DFT results

gas-phase ligand-exchange TS for SiBr₄ + SiH₃N(CH₃)₂ → SiBr₃N(CH₃)₂ + SiH₃Br, along the singlet reaction coordinate
functional: ωB97X-D3(BJ)
magnitude of the imaginary frequency: 210 cm-1
total Hirshfeld charge on the first reactant's atoms: -0.14 e

interstitial H near the interface of amorphous Al2O3 on amorphous InGa3Zn2O8, 0.6 Å into the amorphous InGa3Zn2O8 from interface 1, bonded to 1 O at charge +1, bonded to 1 Ga + 1 Zn at charge -1, Fermi level at the VBM of amorphous InGa3Zn2O8, against H2 molecules
functional: r²SCAN
remark: one site in one model; the H stays a proton, with its electrons on the stack's own atoms; not converged with the cell's size; not checked against measurements
formation energy (charge 0): 1.59 eV

the gas-phase dissociative electron attachment e⁻ + PhOMe → Ph⁻ + OCH3, parent molecule: anisole
functional: B2GP-PLYP-D3(BJ)//ωB97X-D3(BJ)
remark: not checked against measurements
thermochemical threshold energy at 0 K: 3.23 eV

the gas-phase dissociative ionization e⁻ + SiH2(nPr) → SiH(nPr)⁺ + H + 2 e⁻
functional: PBE0-D3(BJ)//ωB97X-D3(BJ)
remark: not checked against measurements
thermochemical threshold energy at 0 K: 10.57 eV

fluorine substituting for oxygen in amorphous gallium zinc oxide with Ga:Zn = 1:5, O site, original bond lengths 1.82 Å (Ga) and 1.96, 2.02, 2.38 Å (Zn), Fermi energy at the CBM, relative to ½F₂ and ½O₂
functional: r²SCAN
remark: a learned potential made the glass; not checked against measurements; one site in one model
formation energy (charge +1): -0.66 eV
formation energy (charge -1): 0.27 eV

NbC (Fm-3m, cubic), cobalt dopant on a niobium site (CoNb)
functional: r²SCAN
Bader charge of Co: 0.84 e
magnetic moment of Co: 1.88 μB
relaxation volume: -2.4 Å³
shortest Co-C distance: 2.14 Å

the reaction Ru(CH2CHCHCH2)(CO)3* + O* → Ru(CH2CHCHCH)(CO)3* + OH* on Ru(0001)
functional: rev-vdW-DF2
remark: a much lower path may exist
C-H distance in the transition state (breaking bond): 1.45 Å
H-O distance in the transition state (forming bond): 1.20 Å
magnitude of the transition state's imaginary frequency (rigid slab): 1426 cm-1
net Bader charge on the adsorbate in the transition state: -1.54 e
zero-point correction to the forward barrier: -0.11 eV

gaseous GeMe2F2⁺, doublet, cation of: difluorodimethylgermane
functional: ωB97X-D3(BJ)
Hirshfeld charge on the Ge atom: 0.74 e
least positive Hirshfeld charge on one methyl ligand: 0.20 e
most positive Hirshfeld charge on one methyl ligand: 0.37 e
Hirshfeld charge on each F atom: -0.15 e
Hirshfeld spin population on the Ge atom: 0.17
lowest Hirshfeld spin population on one methyl ligand: 0.12

planar-constrained hexagonal h-AlN with 25% of the cations replaced by In, unstressed, disorder represented by a single Al₃₆In₁₂N₄₈ quasirandom cell
functional: GGA-PBEsol
remark: not checked against measurements
lattice constant a: 3.399 Å
lattice constant c: 4.417 Å

reaction MoO(PhEt)* → Mo(PhEt)* + O* on Mo(110), PhEt: ethylbenzene
functional: rev-vdW-DF2
remark: this method missed its lab check; the saddle has no imaginary mode on a rigid slab
activation barrier from the adsorbed reactant: 0.79 eV

one Zn atom on free-standing monolayer 1T-SnS2 with one S vacancy in the upper face, where it lands from below
functional: r²SCAN+rVV10
remark: the spin state depends on the k-mesh
Hirshfeld moment of Zn: 0.00 μB
net spin moment: 0 μB

β-Si3N4(0001) with 6.0 Si-H and 6.0 NH per nm², reaction BuSH → SBu* + H* (by S-H scission, opening one of the surface's Si-N bonds; BuSH = butanethiol), 1.50 nm² cell
functional: ωB97M-V//r²SCAN+rVV10
remark: not checked against measurements
reaction energy (from the separated reactants to the adsorbed products): 0.49 eV